Simulation summary

PNO2F6 (C2/m, monoclinic), at p = 1 GPa by rev-vdW-DF2 → volume per atom 11.3 Å³ per atom